Simulation summary

formula & symmetry & system & functional & remark & result \\
\hline
hydroxylated α-Al2O3(1-102), with 4.1 terminal OH and 4.1 bridging OH per nm², after adsorbing 3.3 HCl per nm² & - & removal of one surface atom as H2O(g), 1.22 nm² slab cell & RPBE//r2SCAN+rVV10 & not checked against measurements; an upper bound; the starting surface has a lower form & energy cost of removal at the easiest site found, with any ligands abstracted from the surface 0.84 eV \\
amorphous In-Ga-Zn-O (In:Ga:Zn = 4:1:1) & - & O atom (bonded to 2 Ga and 1 Zn at 1.85 to 1.98 Å), defect-free, melt-quenched sample 5 & r2SCAN with semicore states & such values missed their lab check; a learned potential made the glass & C_Q (e²qQ/h) of ¹⁷O 5.78 MHz \\
amorphous Al2O3 on amorphous In3GaZn2O8 & - & O vacancy with added S (charge +4; 1.3 Å into the amorphous In3GaZn2O8 from the interface; nearest its centre are S at 0.0 Å, O at 1.6 Å and O at 1.7 Å) in a stack & PBEsol on HSE06 geometries & atoms' shifts narrowly missed their lab check; one small model of the interface; includes a wider rearrangement of the stack; atoms move off their sites; the passivant doesn't stay bonded at the defect & initial-state In 3d XPS shift produced by the defect at a single atomic site 3.5 Å from its center 1.27 eV; initial-state O 1s XPS shift produced by the defect at a single atomic site 3.5 Å from its center 0.69 eV; initial-state Al 2p XPS shift produced by the defect at a single atomic site 3.5 Å from its center 1.14 eV; initial-state O 1s XPS shift produced by the defect at a single atomic site 3.7 Å from its center 0.95 eV \\
pseudomorphic Si0.5Ge0.5/Si(001) & - & Ge atom (bonded to 2 Si at 2.40 to 2.65 Å and 2 Ge at 2.45 to 2.51 Å; 2.1 Å from the defect's centre; 4.6 Å into the Si0.5Ge0.5 from the interface) at a Ge vacancy (charge -2; 3.5 Å into the Si0.5Ge0.5 from the interface) in a stack & PBEsol ΔSCF on HSE06 geometries & atoms' shifts narrowly missed their lab check; one small model of the interface & Ge 2p binding energy shift with respect to the same atom without the defect -0.74 eV; initial-state Ge 2p binding energy shift relative to the same atom in the defect-free structure -0.66 eV; screening part of the defect-induced Ge 2p core-level shift (same atom, with vs. without the defect) -0.08 eV \\
bixbyite In2O3 & Ia-3, No. 206 & Be_In, charge +1, spin 1, on the In site with 6 O at a mean 2.19 Å, about C1 symmetry, nucleus: Be with 3 O at 1.59 to 1.66 Å, part of the defect, 2.95 Å from the atom with the most spin & PBEsol on HSE06 geometries & a lower, rearranged state exists & isotropic part of the beryllium-9 hyperfine coupling tensor 0.32 MHz; dipolar hyperfine coupling constant T of ⁹Be (A∥ = a_iso + 2T) 0.14 MHz; e²qQ/h (⁹Be) 1.92 MHz; spin-up minus spin-down electron count in the atom's Voronoi cell -0.004 electrons \\
bare Co(0001) & - & surface Co atom (bonded to 9 Co, and to Cl of the adsorbate; 0.1 Å above the adsorbate-free surface's top heavy atom; one of 5 alike) beside the adsorbed product of the step AlCl3 → AlCl2* + Cl*, coverage 1.19 per nm² & PBEsol ΔSCF on r2SCAN+rVV10 geometries & its lab check passed, but had no case like this; the product may have lower forms; about the mean of a spin-split line & EB(Co 2p3/2) − EB(substrate Co 2p3/2) -0.23 eV \\
gas-phase ligand exchange between SiHBr3 and SiH4 to form SiH2Br2 and SiH3Br & - & - & r2SCAN-D4//ωB97X-D3(BJ) & not checked against measurements & activation enthalpy at 298 K relative to the separated reactants on the singlet surface 173.2 kJ/mol \\
otherwise chlorine-covered germanium (001)-(2×1) surface & - & reaction SiCl4(g) → SiCl3* + Cl* (dissociative adsorption) at the two atoms of one dimer (bare Ge and bare Ge), in-plane supercell area 2.56 nm² & r2SCAN+rVV10 & this method missed its lab check on barriers & forward reaction barrier from the adsorbed state 0.88 eV; transition state energy with respect to the isolated reactants 0.26 eV; Ea,rev 1.59 eV; overall energy barrier (largest rise from any state to a later one) 0.88 eV \\